Computed values

Within optB88-vdW on rev-vdW-DF2 geometries, an ordered monolayer of the thiol C18H38S (R-SH → RS* + ½ H2, R = octadecyl) on clean copper (111) surface (remark: not checked against measurements; without the metal adatoms that real thiolates bind; a small difference, which magnifies errors) is found to have a differential reaction energy per molecule from 3.64 to 4.55 molecules/nm² (negative = favorable) of -3.1 eV and a differential reaction energy per molecule from 4.55 to 5.21 molecules/nm² (negative = favorable) of -3.3 eV.
an extra Sb atom in organosilicate glass (SiCOH) with one methyl group to each Si (defect charge -1, energetically preferred site of each cell, arithmetic mean over cells) was studied in DFT (r2SCAN) (remark: the glass is a bond-switching model), where its electrons lost by Sb according to Bader charge analysis equals -0.15 e and its net spin moment equals 0 Bohr magnetons.
The etch step (*N)SiF3 + HCl(g) → *NH + SiClF3(g) (HCl breaking the last Si-N back bond; once the site has reacted with 2 HF) on amorphous Si3N4 with 4.3 NH2 and 4.3 NH per nm² (at the Si that starts bonded to F at 1.58, F at 1.58, F at 1.58 and N at 1.67 Å, whose 1.67 Å bond breaks, 1.16 nm² cell) was studied in r²SCAN+rVV10 (remark: not checked against measurements; one patch of a glass that a learned potential made; one site of one small amorphous model; the surface is metastable, as it has a lower form), where its ΔE_ads prior to reaction (< 0 when bound) equals -0.30 eV.
the gas-phase reaction AsH2(iPr) → AsH3 + propene was studied in CCSD(T)//PBE0-D3(BJ) (remark: not checked against measurements), where its ΔH_298K for the reaction equals 88.0 kJ/mol.
Within LAK, the Ba-Au compound BaAu (Pnma) (r²SCAN geometry, b < c < a setting) is found to have a resistivity–mean free path product for transport along a, constant-λ approximation of 31.0 ×10⁻¹⁶ Ω m², a ρλ along the b axis at constant λ of 22.1 ×10⁻¹⁶ Ω m², a product of bulk resistivity and electron mean free path for current along c, with constant mean free path of 28.7 ×10⁻¹⁶ Ω m² and a ratio λ/⟨σ⟩ of mean free path to direction-averaged conductivity (constant λ) of 26.7 ×10⁻¹⁶ Ω m².
The band of the O-H stretch of hydrogen-bonded OH bonded to two Hf (one mode per cell) at the reacting site before the step O-H* + SiMe2(NMe2)2 → O-SiMe2(NMe2)* + HNMe2 on hydroxylated (-111) face of monoclinic-phase HfO2 with singly coordinated OH at 2.3 nm⁻² and bridging OH at 2.3 nm⁻² (1.3 nm² surface cell) was studied in r²SCAN+rVV10, where its avg. bond length (stretching bonds) equals 0.997 Å, its Cartesian harmonic force constant k coupling the two atoms along their bond equals 34.0 eV/Å² and its HB length (H...O) equals 1.73 Å.
Within DFT-PBEsol, the step along [001] on the (110) surface of Mo (Im-3m) (unreconstructed monatomic step, vicinal (320) surface, terrace width 11.1 Å, averaged over Mo atoms with coordination number 10 (cutoff 3.25 Å)) is found to have a displacement Δz from the ideal bulk site along the outward normal of the vicinal surface of -0.09 Å, a mean bond strain with respect to the bulk crystal of -1.3 % and a centroid of the occupied d-projected DOS with respect to EF of -2.36 eV.
CH3CH(CH2)CH3 transfer from Al(CH3CH(CH2)CH3)3Cl* to the Al/Rh-terminated RhAl(110) surface to give Al(CH3CH(CH2)CH3)2Cl* and CH3CH(CH2)CH3* was studied in rev-vdW-DF2 (remark: this method missed its lab check), where its activation energy from the adsorbed reactant equals 0.28 eV.